{"formula": "NaLaNb₄O₁₂", "sg": "No. 139", "xc": "DFT (r2SCAN)", "nearest neighbours (Nb–O) [Å]": 1.91, "nearest neighbours (La–O) [Å]": 2.65, "nearest neighbours (Na–O) [Å]": 2.71}
{"formula": "Mg₂Pd₅GeSi₂", "sg": "No. 127", "xc": "DFT (r2SCAN)", "nearest neighbours (Pd–Si) [Å]": 2.40, "nearest neighbours (Pd–Ge) [Å]": 2.68, "nearest neighbours (Mg–Si) [Å]": 2.73}
{"formula": "CsNa2Cd2F7", "sg": "I4/mmm", "xc": "DFT (r2SCAN)", "nearest neighbours (Cd–F) [Å]": 2.20, "nearest neighbours (Na–F) [Å]": 2.26, "nearest neighbours (Cs–F) [Å]": 3.18}
{"formula": "Ba3Ho2Cu2PtO10", "sg": "C2/m", "xc": "r2SCAN+U", "nearest neighbours (Cu–O) [Å]": 1.94, "nearest neighbours (Pt–O) [Å]": 2.01, "nearest neighbours (Ho–O) [Å]": 2.23, "nearest neighbours (Ba–O) [Å]": 2.50}
{"formula": "Cs₃KPu₂Br₉", "sg": "No. 12", "xc": "r2SCAN+rVV10", "nearest neighbours (Pu–Br) [Å]": 2.85, "nearest neighbours (K–Br) [Å]": 3.08, "nearest neighbours (Cs–Br) [Å]": 3.74}
{"formula": "IO₂", "sg": "No. 14", "xc": "r2SCAN+rVV10", "nearest neighbours (I–O) [Å]": 1.79}
{"formula": "Mg₄VRh₅", "sg": "No. 123", "xc": "DFT (r2SCAN)", "nearest neighbours (V–Rh) [Å]": 2.58, "nearest neighbours (Mg–Rh) [Å]": 2.63}
{"formula": "NaBa4Al2B8O18Br3", "sg": "P42nm", "xc": "DFT (r2SCAN)", "nearest neighbours (B–O) [Å]": 1.35, "nearest neighbours (Al–O) [Å]": 1.75, "nearest neighbours (Na–O) [Å]": 2.53, "nearest neighbours (Ba–O) [Å]": 2.77, "nearest neighbours (Na–Br) [Å]": 2.87, "nearest neighbours (Ba–Br) [Å]": 3.21}
{"formula": "Zr₂Ni₂AlSb", "sg": "No. 122", "xc": "DFT (r2SCAN)", "nearest neighbours (Zr–Ni) [Å]": 2.55, "nearest neighbours (Ni–Al) [Å]": 2.59, "nearest neighbours (Ni–Sb) [Å]": 2.62}
{"formula": "V6Mn5Ga", "sg": "Immm", "xc": "DFT (r2SCAN)", "nearest neighbours (V–Mn) [Å]": 2.57, "nearest neighbours (V–Ga) [Å]": 2.63}
{"formula": "Ti4ZnInC2", "sg": "P-6m2", "xc": "DFT (r2SCAN)", "nearest neighbours (Ti–C) [Å]": 2.11, "nearest neighbours (Ti–Zn) [Å]": 2.87, "nearest neighbours (Ti–In) [Å]": 3.02}
{"formula": "PbGa₂UBr₈", "sg": "No. 10", "xc": "r2SCAN+U", "nearest neighbours (U–Br) [Å]": 2.72, "nearest neighbours (Ga–Br) [Å]": 2.86, "nearest neighbours (Pb–Br) [Å]": 3.02}
{"formula": "C₈H₁₃Cl₂N₅O₄Zn", "sg": "No. 2", "xc": "r2SCAN+rVV10", "nearest neighbours (O–H) [Å]": 0.97, "nearest neighbours (N–H) [Å]": 1.01, "nearest neighbours (C–H) [Å]": 1.08, "nearest neighbours (C–O) [Å]": 1.25, "nearest neighbours (C–N) [Å]": 1.31, "nearest neighbours (Zn–O) [Å]": 1.99}
{"formula": "Zr₄Mo₂Sn₃C₃", "sg": "No. 15", "xc": "DFT (r2SCAN)", "nearest neighbours (Mo–C) [Å]": 2.16, "nearest neighbours (Zr–C) [Å]": 2.29, "nearest neighbours (Mo–Sn) [Å]": 3.00}
{"formula": "RaMg₂Se₃", "sg": "No. 71", "xc": "r2SCAN+rVV10", "nearest neighbours (Mg–Se) [Å]": 2.58, "nearest neighbours (Ra–Se) [Å]": 3.49}
{"formula": "Ta2Ir2GaSb", "sg": "I-42d", "xc": "DFT (r2SCAN)", "nearest neighbours (Ta–Ir) [Å]": 2.59, "nearest neighbours (Ir–Ga) [Å]": 2.63, "nearest neighbours (Ir–Sb) [Å]": 2.65}
{"formula": "La6CoIn2", "sg": "C2/m", "xc": "DFT (r2SCAN)", "nearest neighbours (La–Co) [Å]": 2.49, "nearest neighbours (La–In) [Å]": 3.64}
{"formula": "NiPd₃Se₈", "sg": "No. 12", "xc": "r2SCAN+rVV10", "nearest neighbours (Ni–Se) [Å]": 2.41, "nearest neighbours (Pd–Se) [Å]": 2.51}
{"formula": "CaEuAuBi", "sg": "No. 216", "xc": "r2SCAN+rVV10", "nearest neighbours (Ca–Bi) [Å]": 3.30, "nearest neighbours (Eu–Au) [Å]": 3.30}
{"formula": "Y4ZrSb5", "sg": "I4/mmm", "xc": "r2SCAN+rVV10", "nearest neighbours (Zr–Sb) [Å]": 2.95, "nearest neighbours (Y–Sb) [Å]": 3.03}
{"formula": "C₁₉H₁₁N₃", "sg": "No. 2", "xc": "r2SCAN+rVV10", "nearest neighbours (C–H) [Å]": 1.08, "nearest neighbours (C–N) [Å]": 1.15, "nearest neighbours (C–C) [Å]": 1.35}
{"formula": "AcCoSbO₆", "sg": "No. 5", "xc": "r2SCAN+U", "nearest neighbours (Co–O) [Å]": 1.85, "nearest neighbours (Sb–O) [Å]": 1.98, "nearest neighbours (Ac–O) [Å]": 2.52}
{"formula": "PtTe2S6", "sg": "C2/m", "xc": "r2SCAN+rVV10", "nearest neighbours (Pt–S) [Å]": 2.36, "nearest neighbours (Te–S) [Å]": 2.55}
{"formula": "La₈Ir₅Ag", "sg": "No. 82", "xc": "DFT (r2SCAN)", "nearest neighbours (La–Ir) [Å]": 2.81, "nearest neighbours (La–Ag) [Å]": 3.06}